| formula | symmetry | case | method | result | measured |
|---|---|---|---|---|---|
| ordered AgInSe0.5S1.5 | C2, No. 5 | +0.5% (001) biaxial strain | HSE12 | calculated smallest direct gap 1.726 eV; energy relative to the unstrained cell 0.257 meV/atom; mean in-plane stress, positive in tension 0.322 GPa | - |
| NaInGeO4 | I-4, No. 82 | - | SCAN0 | calculated smallest direct gap 5.228 eV | - |
| delafossite YCuO2 | R-3m, No. 166 | - | HISS | calculated smallest direct gap 4.613 eV | - |
| Cu4ZrS4 | I-42m, No. 121 | +0.8% (110) biaxial strain | HSE06 | calculated smallest direct gap 2.936 eV | - |
| MgV2O6 | C2/m | - | HSE06 | calculated smallest direct gap 4.294 eV | - |
| Sb2O3 | P-42_1c, No. 114 | - | DD-RSH-CAM+SOC | calculated smallest direct gap 4.270 eV | Sb2O3 (orthorhombic, Pccn): optical gap 3.3 eV |
| Mg6SeSTe4 | C2/m, No. 12 | - | r²SCAN | calculated smallest direct gap 1.075 eV | - |
| wurtz-stannite Cu2ZnSiS4 | - | -1.5% (001) biaxial strain | HSE06 | calculated smallest direct gap 2.784 eV | unstrained Cu2ZnSiS4 (wurtz-stannite, Pmn21): smallest direct gap 3.32 eV (300 K) |
| SnGe2S5Te | P1, No. 1 | - | HISS+SOC | calculated smallest direct gap 1.299 eV | - |
| monoclinic BaBiO3 | C2/m, No. 12 | - | HSE06 | calculated smallest direct gap 2.025 eV | - |
| Mg2Zn2S3Te | Amm2 | at 4 GPa | r²SCAN | calculated smallest direct gap 1.641 eV | - |
| Cs2AgBiCl6 double perovskite | - | -2.4% (001) biaxial strain | PBE0 | calculated smallest direct gap 4.427 eV | - |